First-principles data

Ag₂BiAsO₆ (space group R3), on the lattice of Ag2BiSbO6 | LDA (remark: doubtful) | mean density of states in a window of roughly ±0.2 eV centred on E_F: 0.246 states/eV per atom
hcp Ru (space group P63/mmc), +1.5% biaxial strain in the (0001) plane | r²SCAN | mean density of states in a window of roughly ±0.2 eV centred on E_F: 0.772 states/eV per atom | mean carrier speed at the Fermi energy: 6.954 10⁵ m/s | energy relative to the unstrained structure: 11.53 meV atom⁻¹ | mean biaxial stress (tension positive): 9.302 GPa
lithium iron arsenide (space group P4/nmm), +0.5% uniaxial strain along [001] | GGA-PBEsol | mean density of states in a window of roughly ±0.2 eV centred on E_F: 0.615 states/eV per atom | spin polarization near the Fermi level: -39.43 % | maximum spin magnetic moment on a single atom: 0.342 Bohr magnetons | energy relative to the unstrained structure: 0.071 meV atom⁻¹ | uniaxial stress (tension positive): 0.403 GPa
NiTa₂ (space group Fm3̄m), +0.8% uniaxial strain along [001] | GGA-PBEsol | mean density of states in a window of roughly ±0.2 eV centred on E_F: 1.218 states/eV per atom | energy relative to the unstrained structure: 0.457 meV atom⁻¹ | uniaxial stress (tension positive): 1.221 GPa
ZrNiGe₂ (space group Pmn2₁), +2% biaxial strain in the (010) plane | LDA | mean density of states in a window of roughly ±0.2 eV centred on E_F: 0.408 states/eV per atom | energy relative to the unstrained structure: 8.310 meV atom⁻¹ | mean biaxial stress (tension positive): 4.192 GPa
AuAlN₂ (space group R3m) | GGA-PBE | mean density of states in a window of roughly ±0.2 eV centred on E_F: 0.607 states/eV per atom | mean carrier speed at the Fermi energy: 2.804 10⁵ m/s
Cu2Al3 (space group P-3m1) | rSCAN | mean density of states in a window of roughly ±0.2 eV centred on E_F: 0.237 states/eV per atom
LiCNi₃ (space group Pm3̄m), on the lattice of MgCNi3 | LDA | mean density of states in a window of roughly ±0.2 eV centred on E_F: 0.928 states/eV per atom | spin polarization near the Fermi level: 14.32 % | maximum spin magnetic moment on a single atom: 0.145 Bohr magnetons
cubic Laves phase HfCo₂, spins ferromagnetic | r²SCAN | mean density of states in a window of roughly ±0.2 eV centred on E_F: 0.475 states/eV per atom | spin polarization near the Fermi level: 0.62 % | maximum spin magnetic moment on a single atom: 1.278 Bohr magnetons
MgAl (space group P2/m) | GGA-PBEsol | mean density of states in a window of roughly ±0.2 eV centred on E_F: 0.452 states/eV per atom
RuSi2 (space group Fm-3m) | r2SCAN+rVV10 | mean density of states in a window of roughly ±0.2 eV centred on E_F: 0.688 states/eV per atom | mean carrier speed at the Fermi energy: 6.138 10⁵ m/s
W2IrPt (space group Pmm2), -2.25% biaxial strain in the (100) plane | WC | mean density of states in a window of roughly ±0.2 eV centred on E_F: 0.522 states/eV per atom | mean carrier speed at the Fermi energy: 4.903 10⁵ m/s
Ag₃CuNi₂Sn₂ (space group P4̄m2), +1.6% uniaxial strain along [100] | GGA-PBE | mean density of states in a window of roughly ±0.2 eV centred on E_F: 0.453 states/eV per atom | energy relative to the unstrained structure: 0.723 meV atom⁻¹ | uniaxial stress (tension positive): 0.742 GPa
Ta₂WN₃ (space group P6̄2m) | revPBE | mean density of states in a window of roughly ±0.2 eV centred on E_F: 0.505 states/eV per atom
TaHfS₃Te (space group P3m1), at 0.5 GPa | r2SCAN+D3(BJ) | mean density of states in a window of roughly ±0.2 eV centred on E_F: 0.499 states/eV per atom
NbW₂Si₆ (space group C222) | r²SCAN | mean density of states in a window of roughly ±0.2 eV centred on E_F: 0.230 states/eV per atom